{"formula": "Al2VTi4C3", "sg": "R3m, #160", "case": "neutral v_C (site 2 of 3), 40 atoms/cell", "xc": "HSE", "near-Fermi-level density of states (DOS, window half-width ≈ 0.4 eV) [states/eV per atom]": 0.320}
{"formula": "Cu2AgSbSe4", "sg": "I-42m, #121", "xc": "GGA-PBEsol", "near-Fermi-level density of states (DOS, window half-width ≈ 0.4 eV) [states/eV per atom]": 0.325}
{"formula": "Ti4SnC2Se", "sg": "P-6m2", "case": "neutral C vacancy, 32-atom cell", "xc": "HISS", "near-Fermi-level density of states (DOS, window half-width ≈ 0.4 eV) [states/eV per atom]": 0.393}
{"formula": "Al2Zn2Ca", "sg": "P4/nmm, #129", "case": "Sn_Zn (5-fold site), with 25% tin", "xc": "r²SCAN", "near-Fermi-level density of states (DOS, window half-width ≈ 0.4 eV) [states/eV per atom]": 0.258}
{"formula": "CaTaPd6", "sg": "P4/mmm", "case": "neutral Ta vacancy, 32-atom cell", "xc": "GGA-PBEsol", "remark": "doubtful", "near-Fermi-level density of states (DOS, window half-width ≈ 0.4 eV) [states/eV per atom]": 0.719}
{"formula": "BiInHg2Sr", "sg": "C2/m, #12", "xc": "r²SCAN", "near-Fermi-level density of states (DOS, window half-width ≈ 0.4 eV) [states/eV per atom]": 0.264}
{"formula": "NaCl-type RuH", "xc": "HSE12", "near-Fermi-level density of states (DOS, window half-width ≈ 0.4 eV) [states/eV per atom]": 0.380}
{"formula": "In5Ag", "sg": "I4/mcm, #140", "case": "Pb_In (9-fold site), substituted fraction x = 1/20", "xc": "GGA-PBEsol", "near-Fermi-level density of states (DOS, window half-width ≈ 0.4 eV) [states/eV per atom]": 0.419}
{"formula": "TiN", "case": "Re_Ti, substituted fraction x = 1/16", "xc": "vdW-DF-cx", "near-Fermi-level density of states (DOS, window half-width ≈ 0.4 eV) [states/eV per atom]": 0.444}
{"formula": "CuSrP", "sg": "P-6m2, #187", "case": "neutral He_i, 24 atoms/cell", "xc": "r2SCAN+SOC", "near-Fermi-level density of states (DOS, window half-width ≈ 0.4 eV) [states/eV per atom]": 0.174}
{"formula": "PdZrAs", "sg": "P31m, #157", "case": "Ti_Zr, substituted fraction x = 1/9", "xc": "GGA-PBEsol", "near-Fermi-level density of states (DOS, window half-width ≈ 0.4 eV) [states/eV per atom]": 0.613}
{"formula": "RuV12Ge3", "sg": "Pmmm, #47", "xc": "vdW-DF-C09", "near-Fermi-level density of states (DOS, window half-width ≈ 0.4 eV) [states/eV per atom]": 1.008}
{"formula": "Pt3CaP", "sg": "Pm, #6", "case": "neutral V_P, 30 atoms/cell", "xc": "HSE", "near-Fermi-level density of states (DOS, window half-width ≈ 0.4 eV) [states/eV per atom]": 0.268}
{"formula": "SrMg2Ag9", "sg": "R-3m", "xc": "GGA-PBEsol", "near-Fermi-level density of states (DOS, window half-width ≈ 0.4 eV) [states/eV per atom]": 0.337}
{"formula": "AgPd2Sc2", "sg": "P4/mbm, #127", "case": "neutral B_i, 30 atoms/cell", "xc": "r2SCAN+SOC", "near-Fermi-level density of states (DOS, window half-width ≈ 0.4 eV) [states/eV per atom]": 0.576}
{"formula": "NiPt2Mg", "sg": "P4/mmm, #123", "case": "neutral Pt_Ni, 32 atoms/cell", "xc": "r²SCAN", "near-Fermi-level density of states (DOS, window half-width ≈ 0.4 eV) [states/eV per atom]": 0.647, "spin polarization near EF [%]": -32.48, "net spin magnetisation per cell [μB]": 8.952, "maximum local spin moment [μB]": 0.925}
{"formula": "Bi2SnAuAg4", "sg": "P-4m2, #115", "xc": "r²SCAN", "near-Fermi-level density of states (DOS, window half-width ≈ 0.4 eV) [states/eV per atom]": 0.344}
{"formula": "B6C", "sg": "R-3m, #166", "case": "Ga_C, with 12.5% gallium", "xc": "PBEsol+D3", "near-Fermi-level density of states (DOS, window half-width ≈ 0.4 eV) [states/eV per atom]": 0.080}
{"formula": "Al3Fe2Ru", "sg": "P4/mmm, #123", "case": "neutral Ru_Al (8-fold site), 24 atoms/cell", "xc": "HSE", "near-Fermi-level density of states (DOS, window half-width ≈ 0.4 eV) [states/eV per atom]": 0.310, "spin polarization near EF [%]": -23.11, "net spin magnetisation per cell [μB]": 21.95, "maximum local spin moment [μB]": 2.752}
{"formula": "ZnSrLiF6", "sg": "P312, #149", "case": "neutral Li_i, 27 atoms/cell", "xc": "SOGGA11", "near-Fermi-level density of states (DOS, window half-width ≈ 0.4 eV) [states/eV per atom]": 0.638}
{"formula": "Pt8In2P", "sg": "Cmmm", "case": "Ge substituting for In, 1 in 6", "xc": "HISS", "near-Fermi-level density of states (DOS, window half-width ≈ 0.4 eV) [states/eV per atom]": 0.283}
{"formula": "Sn3TaSSe7", "sg": "P3m1, #156", "case": "Te_S, substituted fraction x = 1/4", "xc": "LDA", "near-Fermi-level density of states (DOS, window half-width ≈ 0.4 eV) [states/eV per atom]": 0.218}
{"formula": "Rh5PdMo3Zr9", "sg": "P-31m, #162", "case": "pair in the middle configuration", "xc": "HSE", "near-Fermi-level density of states (DOS, window half-width ≈ 0.4 eV) [states/eV per atom]": 0.426}
{"formula": "Heusler MnCo2Si", "sg": "Fm-3m", "case": "Li substituting for Co, 1 in 16", "xc": "GGA-PBEsol", "near-Fermi-level density of states (DOS, window half-width ≈ 0.4 eV) [states/eV per atom]": 0.374, "spin polarization near EF [%]": 70.05, "net spin magnetisation per cell [μB]": 38, "maximum local spin moment [μB]": 2.942}